| Compound | Method | Remark | Electronic dielectric constant | Static dielectric constant (electronic + ionic) |
|---|---|---|---|---|
| amorphous Hf70Y30 oxide | r2SCAN+rVV10 | a learned potential made the glass | 4.25 | 20.1 |
| a-Ti<sub>0.37</sub>Hf<sub>0.32</sub>Al<sub>0.31</sub>O<sub>1.845</sub> | r2SCAN+rVV10 | a learned potential made the glass | 4.33 | 19.9 |
| a-Bi<sub>0.58</sub>Hf<sub>0.24</sub>Ta<sub>0.18</sub>O<sub>1.8</sub> | r2SCAN+rVV10 | a learned potential made the glass | 4.92 | 29.5 |
| a-In<sub>0.12</sub>Ge<sub>0.16</sub>Se<sub>0.72</sub> | r2SCAN+rVV10 | a learned potential made the glass | 7.14 | 11.8 |